crystal & symmetry & method & VB spin splitting [meV] & linear-in-k valence-band spin-splitting parameter [eV Å] & magnitude of the conduction-band spin splitting [meV] & conduction-band spin-splitting constant α [eV Å] \\
\hline
K2Nb3O5Cl7 & C2/c & r2SCAN + spin-orbit coupling & 0.00 & 0.00 & 0.00 & 0.00 \\
BaCa2MgCl8 & P2/m & r2SCAN + spin-orbit coupling & 0.00 & 0.00 & 0.00 & 0.00 \\
KNaCeCl6 & P-31c & r2SCAN + spin-orbit coupling & 0.00 & 0.00 & 0.00 & 0.00 \\
RaPdO3 & P63/mmc & r2SCAN + spin-orbit coupling & 0.00 & 0.00 & 0.00 & 0.00 \\
MgO & R-3m & r2SCAN + spin-orbit coupling & 0.00 & 0.00 & 0.00 & 0.00 \\
Ba2TiPoO6 & Fm-3m & r2SCAN + spin-orbit coupling & 0.00 & 0.00 & 0.00 & 0.00 \\
layered antiperovskite Li7O2Br3 & I4/mmm & r2SCAN + spin-orbit coupling & 0.00 & 0.00 & 0.00 & 0.00 \\
Na2SnSe3 & P21/c & r2SCAN + spin-orbit coupling & 0.00 & 0.00 & 0.00 & 0.00 \\